{"formula": "In–P bond oxidation in In(OH)₂(H₂O)-PH₂ (InP cluster model) by aqueous H₂O₂", "case": "+1 explicit H2O, [etchant] = 1 M, multi-step oxidation mechanism", "xc": "PBE0-D3(BJ)/SMD//B3LYP-D4", "remark": "this method missed its lab check; in ωB97M-V/SMD it lies below a neighboring minimum, so is no barrier from that side; includes the metal's uptake of water; the metal may hold too few waters", "ΔG(separated reactants → TS3) at 25 °C with 2 H transfers in TS3 [kJ mol⁻¹]": -293.9}
{"formula": "the aqueous cleavage of the Hf-N bond of Hf(OH)3-NHHf(OH)3 (a cluster model of the oxidised surface of a nitride of Hf) by HF2⁻", "case": "3 further explicit waters, etchant at 1 mol/L, a path on which the metal first binds the new group", "xc": "ωB97M-V/C-PCM//B3LYP-D4", "remark": "this method missed its lab check; no saddle was found, so a constrained structure stands in for it; includes the metal's uptake of water; the metal may hold too few waters; forms with a further bridge, which can be much lower, were left out", "Gibbs free energy of TS3 (Hf-N bond cleavage) relative to the separated reactants at 25 °C [kJ mol⁻¹]": -231.5}
{"formula": "Si–Si bond cleavage in the silicon cluster model SiH(OH)₂-SiH₃ by HF₂⁻ in the presence of NH₄⁺ in aqueous solution", "case": "3 extra explicit H2O, [preassociated etchant] = 1 M, associative mechanism", "xc": "ωB97M-V/C-PCM//B3LYP-D4", "remark": "this method missed its lab check; in ωB97M-V/SMD it lies below a neighboring minimum, so is no barrier from that side", "ΔG(separated reactants → TS3) at 25 °C with 3 H transfers in TS3 [kJ mol⁻¹]": 37.2}
{"formula": "the aqueous cleavage of the B-N bond of B(NH2)(OH)-NHB(NH2)2 (a cluster model of boron nitride) by HF with H3O⁺", "case": "3 further explicit waters, etchant at 1 mol/L, its parts already together, associative path", "xc": "ωB97M-V/SMD//B3LYP-D4", "remark": "this method missed its lab check; no saddle was found, so a constrained structure stands in for it", "Gibbs free energy of TS3 (B-N bond cleavage) relative to the separated reactants at 25 °C [kJ mol⁻¹]": -19.1}
{"formula": "the aqueous cleavage of the Si-O bond of Si(OSiH3)F2-OSiH3 (a cluster model of SiO2) by HF2⁻", "case": "2 further explicit waters, etchant at 1 mol/L, associative path", "xc": "LC-ωPBE-D3(BJ)/SMD//B3LYP-D4", "remark": "this method missed its lab check; in ωB97M-V/SMD it lies below a neighboring minimum, so is no barrier from that side", "free energy of the H-transfer transition state TS3 relative to the isolated reactants at 25 °C [kJ mol⁻¹]": 23.9}
{"formula": "Ge–O bond cleavage in Ge(OH)F₂-OSiH₃ (a cluster model of SiGe oxide) by H₃PO₄ in aqueous solution", "case": "microsolvated by 3 extra waters, 1 mol/L etchant, associative route", "xc": "PBE0-D3(BJ)/SMD//B3LYP-D4", "remark": "this method missed its lab check; in ωB97M-V/SMD it lies below a neighboring minimum, so is no barrier from that side", "free energy of the H-transfer transition state TS3 relative to the isolated reactants at 25 °C [kJ mol⁻¹]": -9.9, "ΔG‡ of TS4 (H transfer) measured from the separated reactants at 25 °C [kJ mol⁻¹]": 4.1}